crystal & symmetry & experimental value & theory & result \\
\hline
Ni2BH & I4/mcm, #140 & - & r²SCAN & crystal density 7.64 g/cm³; formation energy with respect to competing phases 114 meV/atom; cohesive energy 4.56 eV atom⁻¹; DOS(EF) 0.19 per eV per atom \\
LiAu2As & C2, #5 & - & r²SCAN & crystal density 10.00 g/cm³; formation energy with respect to competing phases 8 meV/atom; cohesive energy 3.17 eV atom⁻¹ \\
LiHoO2 & I4_1/amd, #141 & - & r²SCAN & crystal density 6.76 g/cm³; formation energy with respect to competing phases 23 meV/atom \\
InS & C2/m, #12 & InS (Pnnm): density 5.18 g/cm³ & GGA-PBE & crystal density 4.33 g/cm³; cohesive energy 3.21 eV atom⁻¹ \\
LiVCoGe & F-43m, #216 & - & GGA-PBE & crystal density 6.58 g/cm³; formation energy with respect to competing phases 91 meV/atom; cohesive energy 4.16 eV atom⁻¹; DOS(EF) 1.04 per eV per atom \\
Cs2NaSb & Cmcm, #63 & - & GGA-PBE & crystal density 3.44 g/cm³; formation energy with respect to competing phases -10 meV/atom; cohesive energy 1.71 eV atom⁻¹ \\
W9Os2C7 & R-3m, #166 & - & r²SCAN & crystal density 17.07 g/cm³; cohesive energy 7.91 eV atom⁻¹; DOS(EF) 0.345 per eV per atom \\
Pb2PtO4 & Pbam, #55 & - & r²SCAN & crystal density 9.67 g/cm³; cohesive energy 4.26 eV atom⁻¹ \\
NaLaNiRuO6 & R3, #146 & - & r2SCAN+U & crystal density 6.01 g/cm³; DOS(EF) 0.47 per eV per atom \\
NaYF4 & Pmn2_1, #31 & NaYF4 (β, fluorite structure, Fm-3m): density 3.87 g/cm³ (298 K) & GGA-PBE & crystal density 3.94 g/cm³; formation energy with respect to competing phases 18 meV/atom; cohesive energy 5.32 eV atom⁻¹ \\
Gd2Ru3Os & P6_3/mmc, #194 & - & r²SCAN & crystal density 12.47 g/cm³; formation energy with respect to competing phases 7 meV/atom; cohesive energy 6.09 eV atom⁻¹; DOS(EF) 0.95 per eV per atom \\
PtRh2O4 & R-3m, #166 & - & r2SCAN+rVV10 & crystal density 9.61 g/cm³; formation energy with respect to competing phases 113 meV/atom; cohesive energy 4.91 eV atom⁻¹; DOS(EF) 0.55 per eV per atom \\
CuB5S4 & I-4, #82 & - & r²SCAN & crystal density 3.49 g/cm³; cohesive energy 4.85 eV atom⁻¹ \\
Hf3Rh4Ge4 & Immm, #71 & - & r²SCAN & crystal density 11.50 g/cm³; cohesive energy 5.94 eV atom⁻¹; DOS(EF) 0.457 per eV per atom \\
Ta5Ge3 & I4/mcm, #140 & - & r²SCAN & crystal density 14.15 g/cm³; formation energy with respect to competing phases -62 meV/atom; cohesive energy 6.82 eV atom⁻¹; DOS(EF) 0.41 per eV per atom \\
CoRe2O8 & Cm, #8 & CoRe2O8 (phase not stated): density 5.33 g/cm³ & r2SCAN+U & crystal density 4.06 g/cm³; formation energy with respect to competing phases 72 meV/atom \\
ZrTiNb2S8 & C2/m, #12 & - & r²SCAN & crystal density 3.81 g/cm³; formation energy with respect to competing phases 53 meV/atom; cohesive energy 5.29 eV atom⁻¹; DOS(EF) 0.40 per eV per atom \\
alpha-TeI & P-1 & density 5.49 g/cm³ (α, single crystal) & r2SCAN+rVV10 & crystal density 5.42 g/cm³; formation energy with respect to competing phases 8 meV/atom; cohesive energy 2.06 eV atom⁻¹ \\
CsBaBiPoO6 & F-43m, #216 & - & HSE & crystal density 7.88 g/cm³ \\
ThFeNi2Pt2 & Cmmm, #65 & - & r²SCAN & crystal density 13.79 g/cm³; formation energy with respect to competing phases 45 meV/atom; cohesive energy 5.89 eV atom⁻¹; DOS(EF) 0.44 per eV per atom \\
H2Cl2O5 & Cm, #8 & - & r2SCAN+D4 & crystal density 2.06 g/cm³; formation energy with respect to competing phases 169 meV/atom \\
Sr2CoRuO6 & C2/m, #12 & - & r2SCAN+U & crystal density 5.98 g/cm³; formation energy with respect to competing phases -16 meV/atom \\
ThMn2P2 & I4/mmm, #139 & - & r²SCAN & crystal density 7.84 g/cm³; formation energy with respect to competing phases 76 meV/atom; cohesive energy 4.79 eV atom⁻¹; DOS(EF) 0.53 per eV per atom \\
Cs2LiInCl6 & R-3m & - & r2SCAN+rVV10 & crystal density 3.65 g/cm³; formation energy with respect to competing phases -21 meV/atom; cohesive energy 3.41 eV atom⁻¹ \\